DFT results

Within r2SCAN+rVV10, a bilayer of MoSSe (Se-Mo-S from the bottom) on MoSSe (S-Mo-Se from the bottom) sliding from AbA BcB to AbA CaC stacking (sites labeled bottom to top, uppercase for anions and lowercase for cations) (remark: not checked against measurements) is found to have a sliding barrier per area ΔE/A of 1.458 meV Å⁻², a max. interlayer shear stress of 393 MPa, a monolayer C11^2D of 132.2 N/m and a monolayer C12^2D of 31.5 N/m.